First-principles data

r2SCAN+rVV10 predicts that ferroelectric orthorhombic (Pca2_1) Hf0.5Zr0.5O2(001) sandwiched between VN(110) electrodes under short-circuit conditions (8 cation planes thick, ordered alloy, rock-salt VN strained to fit the film, single domain, polarization counted from cubic fluorite, at the interface that the polarization points away from) (remark: not checked against measurements; the electrode is strained by up to 6.4%; an electrode reconstructed; an interface reacted; the film reconstructed here) has a number of contacts per unit area between film Hf and electrode V atoms of 11.4 per nm², a shortest Hf(film)–V(electrode) distance of 2.95 Å and a mean separation of film Hf and electrode V atoms in contact across the interface of 3.49 Å.

r2SCAN+rVV10 predicts that a Pca21 HfO2(001) capacitor with VO2-terminated SrVO3(001) electrodes under short-circuit boundary conditions (8 cation planes thick, cubic perovskite SrVO3 strained to fit the film, abrupt single-domain model, polarization counted from cubic fluorite, at the interface that the polarization points away from) (remark: not checked against measurements; the electrode is strained by up to 7.2%; an electrode reconstructed) has a number of contacts per unit area between film Hf and electrode V atoms of 15.3 per nm², a shortest Hf(film)–V(electrode) distance of 3.04 Å and a mean separation of film Hf and electrode V atoms in contact across the interface of 3.60 Å.